Calculated properties

tetragonal LaInOSe$_2$(101) surface (space group P4/nmm, no. 129), 7.8 Å film; HSE06; mean NN distance 2.438 Å; z$_{max}$ − z$_{min}$ of the slab's atomic positions 7.602 Å; shortest interatomic contact 2.208 Å
TaVMoC2 (space group R3m), (11-20) surface, 9.1 Å film; r2SCAN; mean NN distance 2.039 Å; z$_{max}$ − z$_{min}$ of the slab's atomic positions 7.720 Å; shortest interatomic contact 1.946 Å
rhombohedral Nb$_3$W(0001) surface (space group R-3m, no. 166), 3.7 Å film; r2SCAN; mean NN distance 2.542 Å; z$_{max}$ − z$_{min}$ of the slab's atomic positions 2.399 Å; shortest interatomic contact 2.258 Å
tetragonal Ga$_2$BAs$_3$(100) surface (space group I-4m2, no. 119), 7.5 Å film; r2SCAN; mean NN distance 2.255 Å; z$_{max}$ − z$_{min}$ of the slab's atomic positions 6.131 Å; shortest interatomic contact 2.032 Å
tetragonal CoPt$_2$Ni(110) surface (space group P4/mmm, no. 123), 3.8 Å film; r2SCAN; mean NN distance 2.544 Å; z$_{max}$ − z$_{min}$ of the slab's atomic positions 1.859 Å; shortest interatomic contact 2.511 Å
hexagonal rhenium(VI) oxide(10-10) surface (space group P6/mmm, no. 191), 6.2 Å film; r2SCAN; mean NN distance 1.949 Å; z$_{max}$ − z$_{min}$ of the slab's atomic positions 5.152 Å; shortest interatomic contact 1.861 Å
FeTeO3F (space group P21/c), (001) surface, 18.5 Å film; HSE06 (remark: not the ground state); mean NN distance 1.890 Å; z$_{max}$ − z$_{min}$ of the slab's atomic positions 16.91 Å; shortest interatomic contact 1.851 Å
orthorhombic Zn$_5$STe$_4$(100) surface (space group Imm2, no. 44), 8.4 Å film; HSE06; mean NN distance 2.493 Å; z$_{max}$ − z$_{min}$ of the slab's atomic positions 6.945 Å; shortest interatomic contact 2.282 Å
trigonal AgCuAl$_3$(10-10) surface (space group P-3m1, no. 164), 11.0 Å film; r2SCAN; mean NN distance 2.501 Å; z$_{max}$ − z$_{min}$ of the slab's atomic positions 9.805 Å; shortest interatomic contact 2.436 Å
cubic Pd$_3$In(311) surface (space group Pm-3m, no. 221), 6.0 Å film; r2SCAN; mean NN distance 2.731 Å; z$_{max}$ − z$_{min}$ of the slab's atomic positions 4.706 Å; shortest interatomic contact 2.712 Å
In2Al3P5 (space group R3m), (11-20) surface, 6.0 Å film; PBEsol; mean NN distance 2.395 Å; z$_{max}$ − z$_{min}$ of the slab's atomic positions 4.694 Å; shortest interatomic contact 2.319 Å
rhombohedral Co$_4$PtNi$_2$(11-20) surface (space group R3m, no. 160), 5.1 Å film; r2SCAN; mean NN distance 2.371 Å; z$_{max}$ − z$_{min}$ of the slab's atomic positions 4.229 Å; shortest interatomic contact 2.306 Å
trigonal Al$_4$N$_3$P(11-20) surface (space group P3m1, no. 156), 6.5 Å film; r2SCAN; mean NN distance 1.879 Å; z$_{max}$ − z$_{min}$ of the slab's atomic positions 6.389 Å; shortest interatomic contact 1.769 Å
tungsten hemicarbide, film with its surfaces parallel to the (11-20) planes, about 10 Å thick, with V for the outermost W; PBEsol; mean NN distance 2.058 Å; height difference Δz between the highest and lowest atoms 8.793 Å; nearest-neighbor distance between a substituted site and the rest of the film 1.982 Å
rhombohedral TiVC(11-20) surface (space group R3m, no. 160), 4.5 Å film; r2SCAN; mean NN distance 2.002 Å; z$_{max}$ − z$_{min}$ of the slab's atomic positions 2.924 Å; shortest interatomic contact 1.958 Å
tetragonal TiNbSb(100) surface (space group I4mm, no. 107), 8.8 Å film; r2SCAN; mean NN distance 2.795 Å; z$_{max}$ − z$_{min}$ of the slab's atomic positions 7.191 Å; shortest interatomic contact 2.718 Å
MgBeSn2As4 (space group I-4), (100) surface, 8.7 Å film; HSE06; mean NN distance 2.429 Å; z$_{max}$ − z$_{min}$ of the slab's atomic positions 8.589 Å; shortest interatomic contact 2.283 Å
tetragonal BaMg(110) surface (space group P4/mmm, no. 123), 12.2 Å film; PBEsol; mean NN distance 3.564 Å; z$_{max}$ − z$_{min}$ of the slab's atomic positions 9.389 Å; shortest interatomic contact 3.535 Å
tetragonal Co$_2$PtPd(110) surface (space group P4/mmm, no. 123), 7.5 Å film; r2SCAN; mean NN distance 2.589 Å; z$_{max}$ − z$_{min}$ of the slab's atomic positions 5.817 Å; shortest interatomic contact 2.561 Å
tetragonal LiCdPSe$_4$(100) surface (space group I-4, no. 82), 15.4 Å film; HSE06; mean NN distance 2.306 Å; z$_{max}$ − z$_{min}$ of the slab's atomic positions 15.33 Å; shortest interatomic contact 2.133 Å
triclinic BaVSn$_2$F$_8$(010) surface (space group P-1, no. 2), 16.5 Å film; r2SCAN; mean NN distance 2.127 Å; z$_{max}$ − z$_{min}$ of the slab's atomic positions 15.17 Å; shortest interatomic contact 2.015 Å
cubic beryllium monoxide(110) surface (space group F-43m, no. 216), 10.8 Å film; HSE06; mean NN distance 1.599 Å; z$_{max}$ − z$_{min}$ of the slab's atomic positions 9.330 Å; shortest interatomic contact 1.523 Å
monoclinic CaBiO$_3$(010) surface (space group P2$_1$/c, no. 14), 9.0 Å film; HSE06; mean NN distance 2.107 Å; z$_{max}$ − z$_{min}$ of the slab's atomic positions 7.770 Å; shortest interatomic contact 1.998 Å
tetragonal SrIr$_2$Ge$_2$(100) surface (space group I4/mmm, no. 139), 8.4 Å film; r2SCAN; mean NN distance 2.553 Å; z$_{max}$ − z$_{min}$ of the slab's atomic positions 6.993 Å; shortest interatomic contact 2.343 Å
Pb2CdSTe2 (space group P-3m1), (11-20) surface, 10.8 Å film; HSE06; mean NN distance 2.797 Å; z$_{max}$ − z$_{min}$ of the slab's atomic positions 9.034 Å; shortest interatomic contact 2.693 Å
tetragonal Ta$_4$Rh(110) surface (space group I4/m, no. 87), 5.0 Å film; r2SCAN; mean NN distance 2.687 Å; z$_{max}$ − z$_{min}$ of the slab's atomic positions 3.484 Å; shortest interatomic contact 2.687 Å
rhombohedral CrZrCN(11-20) surface (space group R3m, no. 160), 7.9 Å film; PBEsol (remark: not the ground state; doubtful); mean NN distance 1.953 Å; z$_{max}$ − z$_{min}$ of the slab's atomic positions 6.228 Å; shortest interatomic contact 1.835 Å
tetragonal SrPd$_4$Si$_2$(001) surface (space group P4$_2$/mnm, no. 136), 9.4 Å film; r2SCAN; mean NN distance 2.533 Å; z$_{max}$ − z$_{min}$ of the slab's atomic positions 8.110 Å; shortest interatomic contact 2.405 Å
hexagonal titanium disulphide (space group P6$_3$mc, no. 186), two-dimensional (2D) nanosheet, 3 layers; HSE06+D3; mean NN distance 2.407 Å; height difference Δz between the highest and lowest atoms 14.84 Å; mean interlayer distance 6.014 Å
rhombohedral Hf$_6$Zn$_7$(10-11) surface (space group R-3m, no. 166), 4.4 Å film; r2SCAN; mean NN distance 2.694 Å; z$_{max}$ − z$_{min}$ of the slab's atomic positions 3.634 Å; shortest interatomic contact 2.574 Å
rhombohedral Zr$_2$Nb$_2$C$_3$(11-20) surface (space group R-3m, no. 166), 6.4 Å film; r2SCAN; mean NN distance 2.124 Å; z$_{max}$ − z$_{min}$ of the slab's atomic positions 5.083 Å; shortest interatomic contact 2.065 Å
tetragonal FeNiCu$_2$(110) surface (space group P4mm, no. 99), 7.1 Å film; r2SCAN; mean NN distance 2.446 Å; z$_{max}$ − z$_{min}$ of the slab's atomic positions 5.341 Å; shortest interatomic contact 2.398 Å